DFT results

formula  space group  system  theory  lowest ω_opt(Γ) (< 0 if imaginary) [cm^-1]
SnGeSe4  C2  -2% uniaxial strain along [100]  GGA-PBEsol  38.83
CsCl-type LiPd  Pm-3m  under biaxial strain of +1% in the (111) plane  PET-MAD-S 1.6 (machine-learned potential)  365.7